First-principles data

We ran PBEsol ΔSCF on r2SCAN+rVV10 geometries on an F atom (bonded to 3 Cu of the surface; one of 2 alike) of reacted NF3 (split into FN (on Cu) and 2 × F (on Cu)) on clean Cu(111) surface (surface concentration Γ = 1.14 nm⁻²) (remark: its lab check passed, but had no case like this; other products may be lower) and found that its binding energy of the F 1s photoemission line (zero at the Fermi level, calibrated using one measured line) is 683.08 eV. When one Li atom on free-standing monolayer 1H-MoS₂ with one S vacancy in the top face, under 4% biaxial tensile strain is calculated with r2SCAN+rVV10 (remark: not checked against measurements; assumes that the spin changes freely), the energy barrier for penetration through the sheet from above, measured from the landing site is 3.38 eV and the through-layer migration barrier for an atom landing on the lower face, relative to its landing site is 3.48 eV. We ran HSE06 ΔSCF on r2SCAN+rVV10 geometries on a Cl atom (in Cl3Ti; bonded to Ti) of reacted TiCl4 (split into Cl3Ti (on Hf and O) and Cl (on Hf)) on clean (001) face of HfO₂ in the monoclinic phase (surface concentration Γ = 0.95 nm⁻²) (remark: not checked against measurements; the surface is metastable, as it has a lower form; other products may be lower) and found that its Cl 2p3/2 XPS chemical shift referenced to the Cl atom bonded to Ti in the free TiCl₄ molecule is -1.61 eV. When dissociative ionization of gaseous MoCl₄ into MoCl₃ + Cl⁺ + 2 e⁻ by electron impact is calculated with r2SCAN-D4//ωB97X-D3(BJ) (remark: not checked against measurements), the thermochemical threshold at 0 K is 16.68 eV. We ran HSE06-D3(BJ)//r2SCAN+rVV10 on the etch step (*Si)2(*SiF)GeF → the surface without it + GeF2(g) (GeF2 leaving, with its neighbour's F; Ge in place of the reacting Si atom) on Si(100)-(2×1) passivated with one F per dimer atom (two per dimer) (surface unit cell of 1.18 nm²) (remark: not checked against measurements; for the first to leave a perfect terrace) and found that its reaction energy excluding product desorption is 4.11 eV. We ran DFT (r2SCAN) on an In atom (neighbours O at 2.09, 2.12, 2.19, 2.28 and 2.32 Å; nearest metal Zn at 2.91 Å; 2.0 Å from the defect) at an O vacancy (charge +1; the missing O was bonded to 2 In and 1 Zn; nearest metals In at 1.9 Å, In at 2.0 Å, Zn at 2.1 Å, Zn at 3.4 Å and Zn at 3.4 Å) in amorphous In-Zn oxide (In:Zn = 1:1) (remark: not checked against measurements; a learned potential made the glass; it may ionize in a larger cell; this method's Ga and In couplings were 30 to 70% too small in two measured radicals; the isotropic part lacks core polarization; this form is never the stable one in HSE06) and found that its isotropic hyperfine parameter a for In-115 is 599 MHz, its smallest-magnitude principal value of the ¹¹⁵In hyperfine tensor is 573 MHz, its principal hyperfine parameter Aii of ¹¹⁵In (second largest in magnitude) is 577 MHz and its ¹¹⁵In hyperfine coupling tensor principal component (largest in magnitude) is 648 MHz. When the reaction Ti(CH3)(NH3)Cp2* → Ti(CH3)(NH2)Cp2* + H* on N/Ti-terminated TiN(100) is calculated with r2SCAN+rVV10//rev-vdW-DF2 (remark: the same calculation in rev-vdW-DF2 missed its lab check), the activation barrier relative to the adsorbed reactant is 0.63 eV. When the reaction cyclo[CH2CH2CH2CHCH]* → cyclo[CH2CH2CHCHCH]* + H* on Si-terminated hexagonal MoSi2(10-11) is calculated with rev-vdW-DF2 (remark: this method missed its lab check; a much lower path may exist), the activation barrier relative to the adsorbed reactant is 1.54 eV and the transition-state energy relative to the gas-phase reactant is 0.08 eV. We ran r2SCAN on HSE06 geometries on C on O's site in monoclinic ZrO2 [P21/c] (charge +2, spin 1, on the O site with 3 Zr at a mean 2.09 Å, about C1 symmetry, nucleus: Zr with 6 O at 2.03 to 2.19 Å and 1 C at 2.40 Å, 2.4 Å from the atom with the most spin) (remark: this charge is never the stable one; the ground state is unsure; the isotropic part lacks core polarization; in a test radical the isotropic part was over 25% off the all-electron value) and found that its ⁹¹Zr anisotropic hyperfine coupling constant b (A∥ = a + 2b) is -5.36 MHz. When the elementary step TiBr₂* + H* ⟶ TiBr* + HBr* on Al-terminated γ-phase TiAl(110) is calculated with harmonic transition-state theory on RPBE//rev-vdW-DF2 (remark: may include the slab's own magnetism), the log10 of the forward rate constant in site⁻¹ s⁻¹ at 200 °C and unit coverages is -11.0, the log10 of the forward rate constant in site⁻¹ s⁻¹ at 300 °C and unit coverages is -6.8 and the log10 of the forward rate constant in site⁻¹ s⁻¹ at 400 °C and unit coverages is -3.7. When Ca substituting for Ga in GaInO₄Zn [R3m] (orientationally averaged, ordered configuration, -1 charge state, without scattering by free carriers) is calculated with PBEsol (partly with r2SCAN force constants) + T-matrix and Boltzmann transport (remark: the same calculation in r2SCAN missed its lab check on dopants that give free carriers; the defect's scattering is probably a little low; the real, disordered material conducts heat much less well), the lattice thermal conductivity (LTC) with 1 × 10^17 defects/cm^3 at room temperature is 23.2 W/(m·K), the κL at room temperature with 1 × 10¹⁸ defects/cm³ is 23.2 W/(m·K), the lattice thermal conductivity at room temperature for a defect concentration of 1 × 10¹⁹ cm⁻³ is 22.9 W/(m·K), the lattice thermal conductivity (LTC) with 1 × 10^20 defects/cm^3 at room temperature is 20.8 W/(m·K) and the lattice part of the thermal conductivity at room temperature with 1 × 10²¹ defects per cm³ is 14.4 W/(m·K). When the reaction Ti-O + H2 → Ti-H + H-O of one molecule with one Ti-O bond in TiO₂ glass (initial state with the molecule next to one typical site: 1.92 Å bond, target Ti with 6 O neighbors, leaving O with 3 Ti neighbors, angles to the bond 97° and 155°) is calculated with r2SCAN+rVV10 (remark: a learned potential made the glass; other bonds change too), the Ti–O distance for the scissile bond (attacked to departing atom) is 1.97 angstrom, the Ti(attacked)–H(attacking, from the molecule) distance is 2.14 angstrom, the H(attacking)–H(transferred) distance is 0.75 angstrom and the leaving O–transferred H separation is 2.10 angstrom. We ran ωB97M-V/SMD//B3LYP-D4 on the second intermediate in the aqueous cleavage of the Si-Si bond of SiH2(OH)-SiH(SiH3)2 (a cluster model of silicon) by HF2⁻ (3 further explicit waters, etchant at 1 mol/L, associative path; at this point: with the bond broken and a new group on the center) and found that its IAO charge on the central Si atom is 1.44 e, its IAO charge on the leaving Si is -0.43 e and its Wiberg bond index of the newly formed Si–F bond is 0.60. When the gas-phase reaction Al(allyl)3 → Al(allyl)2 + allyl is calculated with PBE0-D3(BJ) (remark: not checked against measurements), the DH_298 (bond dissociation enthalpy) is 248.0 kJ/mol and the reaction entropy at 298 K and 1 bar is 178 J/(mol K). When scission of surface-bound CHCNH into surface-bound CNH and CH on Rh(111) is calculated with optB88-vdW//rev-vdW-DF2 (remark: not checked against measurements), the energy of reaction with all species adsorbed separately is -0.51 eV. When benzaldehyde adsorbed on methylated amorphous SiO2 (a model of SiOCH), with 2.8 Si-CH3 and 1.4 OH per nm² (1.45 nm² cell) is calculated with r2SCAN+rVV10 (remark: not checked against measurements; a lower, reacted state exists; one patch of a glass that a learned potential made; the slab may have a lower form), the molecular E_ads, negative for exothermic adsorption is -0.85 eV. When the gas-phase reaction Co(iPr-dad)2 → Co(CH3CH(CH3)NCHCHNCHCH3)(iPr-dad) + CH3 (iPr-dad: 1,4-diisopropyl-1,4-diazabutadiene) is calculated with ωB97M(2)//PBE0-D3(BJ) (remark: not checked against measurements), the molar reaction enthalpy at 298 K is 224.2 kJ/mol. We ran B2GP-PLYP-D3(BJ)//ωB97X-D3(BJ) on dissociative ionization of gaseous HOF into OF + H⁺ + 2 e⁻ by electron impact (remark: not checked against measurements) and found that its thermochemical threshold at 0 K is 17.67 eV. We ran r2SCAN+rVV10 on the reaction Ni* + 2 Hhfac(g) → Ni vacancy holding 2 H + Ni(hfac)2(g) at a top Ni atom (originally bonded to 5 O) on clean NiO(100) (surface unit cell of 1.38 nm²) (remark: this method missed its lab check on which materials etch; a structure isn't fully relaxed; another spin state is close in energy) and found that its ΔE_overall per atom removed is -0.24 eV. When Ge substituting for Al in B3 AlP is calculated with hybrid DFT (HSE06) (remark: a lower state may be missing; a further charge may be stable; this method missed its lab check), the q_max (stable charge states) is 1 e and the lowest stable defect charge state is 0.00 e. We ran PBE0-D3(BJ)//ωB97X-D3(BJ) on the gas-phase ion-pair dissociation e⁻ + SnFBr₂ → SnBr₂⁺ + F⁻ + e⁻ (remark: not checked against measurements) and found that its thermochemical threshold at 0 K is 9.11 eV. We ran PBEsol ΔSCF on r2SCAN+rVV10 geometries on a surface O atom (bonded to 2 Ga, and to Hf of the adsorbate; 0.1 Å above the adsorbate-free surface's top heavy atom) beside the adsorbed product of the step HfCl4 → HfCl3* + Cl* on bare β-Ga2O3(010) (coverage 0.73 per nm²) (remark: its lab check passed, but had no case like this; the surface is metastable, as it has a lower form; the product may have lower forms) and found that its O 1s XPS binding energy referred to the vacuum level of the surface before adsorption and calibrated to a single measured peak is 537.27 eV and its O 1s chemical shift referenced to the substrate's own O 1s line is 0.85 eV. We ran a mean-field microkinetic model on optB88-vdW//rev-vdW-DF2 (worse than guessing on published processes) on thermal Ru ALD on Ru(0001) with Ru(MeCp)2 as precursor and HCOOH as the subsequent co-reactant (doses: 10 Pa for 2 s then 100 Pa for 10 s, with 5 s purges) (remark: this model missed its lab check; the model has no sink for the precursor's carbon, so any that stays limits growth; no growth of Ru, with solid C favoured; that may be false, as this functional puts deposition too far uphill) and found that its net number of Ru atoms deposited per unit area per cycle at 100 °C is 0.00 atoms/nm², its net number of Ru atoms deposited per unit area per cycle at 200 °C is 0.00 atoms/nm² and its net number of Ru atoms deposited per unit area per cycle at 300 °C is 0.00 atoms/nm². We ran r2SCAN-D4//ωB97X-D3(BJ) on the gas-phase dissociative ionization e⁻ + WO2Me → W(O)Me⁺ + O + 2 e⁻ (remark: not checked against measurements) and found that its thermochemical threshold at 0 K is 15.14 eV. We ran transition-state theory on CCSD(T)//PBE0-D3(BJ) on the gas-phase reaction InMe2Et → InHMe2 + C2H4 (remark: not checked against measurements) and found that its log10 of the high-pressure-limit rate constant in s⁻¹ at 200 °C is -5.3, its log10 of the high-pressure-limit rate constant in s⁻¹ at 300 °C is -2.3 and its log10 of the high-pressure-limit rate constant in s⁻¹ at 400 °C is -0.1. When Pt substituting for Si in beta-N₄Si₃ (defect charge -4, Pt in a relaxed off-site position, scattering by free carriers excluded, 1e20 defects per cm³) is calculated with HSE06 (partly with r2SCAN force constants) + T-matrix and Boltzmann transport (remark: the same calculation in r2SCAN missed its lab check on dopants that give free carriers; the defect's scattering is probably a little low; this method makes the pure crystal's conductivity far too high), the average inverse relaxation time for phonon-defect scattering at 2 THz is 57 ns⁻¹, the average inverse relaxation time for phonon-defect scattering at 3 THz is 330 ns⁻¹, the average inverse relaxation time for phonon-defect scattering at 4 THz is 340 ns⁻¹, the average inverse relaxation time for phonon-defect scattering at 6 THz is 180 ns⁻¹, the average inverse relaxation time for phonon-defect scattering at 8 THz is 240 ns⁻¹ and the average inverse relaxation time for phonon-defect scattering at 12 THz is 250 ns⁻¹. We ran B2GP-PLYP-D3(BJ)//ωB97X-D3(BJ) on the gas-phase dissociative ionization e⁻ + SiH3(SMe) → SiH2(SMe) + H⁺ + 2 e⁻ (remark: not checked against measurements) and found that its thermochemical threshold at 0 K is 17.28 eV. When Si–N bond cleavage in Si(NH₂)₃-NHCH₃ (a cluster model of SiCN) by HF in aqueous solution (explicit solvation by 3 further H2O, 1 mol dm⁻³ etchant, by an associative mechanism) is calculated with ωB97M-V/C-PCM//B3LYP-D4 (remark: this method missed its lab check; the change with temperature is unreliable; ωB97M-V's Si-N barriers are far below those from measured etch rates), the base-10 logarithm of the per-bond Eyring rate in s⁻¹ at 80 °C and an etchant concentration of 1 mol L⁻¹ is 8.8. When CH₃ on an otherwise clean Mo(110) surface (molecular adsorption, coverage 0.89 nm⁻²) is calculated with vdW-DF2 (remark: the same calculation in r2SCAN+rVV10 missed its lab check), the binding energy to the surface (negative if bound) is -1.96 eV. We ran DFT (r2SCAN) on a Ga atom (bonded to 4 O at 1.81 to 1.89 Å) (the lower in coupling of 2 such) in amorphous oxide of Ga and Zn in the atomic ratio 1:2 (quenched sample no. 1, free of defects) (remark: such values missed their lab check; a learned potential made the glass; the sign means little, as η is near 1) and found that its gallium-71 quadrupolar coupling C_Q is 9.8 MHz and its electric-field-gradient (EFG) asymmetry η is 0.97. We ran rev-vdW-DF2 on r2SCAN+rVV10 geometries on one CH4 molecule in amorphous SiO₂ (OH/Si = 1/6, modeled as Si₃₆O₇₅H₆) (one amorphous cell, at the diffusion path's bottleneck, nearest atom 0.54 Å from its center in the gas-free matrix, minimum penetrant–matrix distance H–O 2.27 Å) (remark: not checked against measurements; the glass is a bond-switching model) and found that its permeation barrier (highest point on the lowest-barrier path through the glass, relative to the free gas) is 0.90 eV and its energy barrier for diffusion along the easiest path through the glass (highest point minus lowest-energy site) is 1.08 eV. We ran PBEsol ΔSCF on r2SCAN+rVV10 geometries on a Si atom (in C2H6Si; bonded to 2 C, and to 2 O of the surface) of the adsorbed product of the step O-H* + O-SiMe2(NMe2)* → (O)2SiMe2* + HNMe2 (earlier: SiMe2(NMe2)2 binds at O-H and loses NMe2 as HNMe2) on hydroxylated (0001) surface of α-Al₂O₃ with a bridging OH density of 15.3 nm⁻² (surface concentration Γ = 0.73 nm⁻²) (remark: not checked against measurements; the product may have lower forms) and found that its XPS chemical shift of Si 2p3/2 relative to silicon bonded to 2 N and 2 C in gaseous BDMADMS is -0.80 eV.